Simulation summary

r2SCAN predicts that intermetallic Zr5Zn4 in P63/mcm has a net magnetic moment μ of 0.00 μB per atom.
r2SCAN+rVV10 predicts that Bi2NiO6 (bismuth nickel oxide) in P321 has a bulk elastic modulus of 138 GPa.